Ag12Ga3Sn [P4/mmm] was studied in DFT (PBEsol) (remark: without LO-TO splitting), where its maximum zone-center phonon frequency (no LO-TO splitting) equals 167 cm^-1.
Within PET-OMat-S (machine-learned potential), rhombohedral PtPdSi4 [#166] (remark: without LO-TO splitting) is found to have a maximum zone-center phonon frequency (no LO-TO splitting) of 347 cm^-1.